ZrTi3O8 [Cmmm], -2.4% biaxial strain in the (010) plane
functional: GFN1-xTB (tight binding)
hole effective mass (harmonic mean over directions): 0.918 mₑ
energy relative to the unstrained structure: 15.17 meV/atom
average in-plane stress (tensile positive): -11.05 GPa

Nb$_4$Pb$_3$Ca$_3$S$_{16}$ [#12]
functional: PBE
remark: doubtful: it includes the strain energy of another functional's geometry
formation energy per atom: -0.95 eV atom⁻¹